Computed values

Formula & Space group & Case & lab value & Theory & Remark & Result \\
\hline
CrTi$_{2}$HfN$_{4}$ & Pmmm, No. 47 & - & - & rSCAN & - & magnetic moment 0.25 μB per atom \\
LiMnInF$_{6}$ & P321, No. 150 & - & - & r²SCAN & - & largest spin moment on one atom 4.640 μB \\
Cd3ZnS4 & P-43m & - & - & GGA-PBE & doubtful & mean electronic relative permittivity 6.234; long-wavelength refractive index (mean over directions) 2.497 \\
InAl$_{3}$P$_{4}$ & P3m1, No. 156 & (11$\bar{2}$0)-plane biaxial strain: +2% & - & GFN1-xTB (tight binding) & - & energy relative to the unstrained cell 7.390 meV/atom; mean in-plane stress, positive in tension 2.589 GPa \\
Li8WO6 & R-3 & - & - & DFT-LDA & doubtful: it includes the strain energy of another functional's geometry & formation energy -2.10 eV per atom \\
beta-silicon nitride & P6$_{3}$/m, No. 176 & P63 before optimization & Si3N4 (amorphous): band gap = 5.0 eV (298 K) & HSE06@PBE & - & computed band gap 5.71 eV \\
Ga$_{5}$PAs$_{4}$ & Cm, No. 8 & - & GaP0.2As0.8 (alloy, F-43m): band gap = 1.65 eV (300 K, direct, electroreflectance) & r²SCAN & - & computed smallest direct gap 1.188 eV \\
cubic CsPbF3 & Pm-3m & +0.75% biaxial strain in the (001) plane & - & MACE-MPA-0 (machine-learned potential) & - & lowest optical phonon at the zone centre (negative if imaginary) -33.29 cm⁻¹ \\
Zr$_{2}$S$_{3}$Te & P3m1, No. 156 & - & - & DFT-LDA & - & density of states within about 0.2 eV of the Fermi level 0.504 states/eV per atom \\
WSnS$_{4}$ & Cmmm, No. 65 & - & - & PET-OMat-S (machine-learned potential) & doubtful: it relaxed to a cell whose proportions differ from the given one's by over 8%; without LO-TO splitting & highest zone-center phonon 351 cm⁻¹ \\
TaMo$_{3}$S$_{8}$ & Imm2, No. 44 & uniaxially strained by +1% along [001] & - & GFN1-xTB (tight binding) & - & volume 17.5 Å³ per atom \\
ZrTiSn$_{2}$ & Pmn2$_{1}$, No. 31 & (010)-plane biaxial strain: -2.25% & - & r²SCAN & - & lattice constant a 4.142 Å; lattice constant b 7.496 Å; lattice constant c 5.486 Å; density 7.340 g/cm³; mean distance to the nearest neighbour 2.801 Å; shortest distance from Zr to its first shell of neighbours 2.864 Å \\